Simulation summary

| Crystal | Theory | Calculated minimum direct band gap [eV] | experiment |
|---|---|---|---|
| wurtzite aluminium arsenide | HSE | 2.539 | AlAs (F-43m): smallest direct gap = 3.1 eV |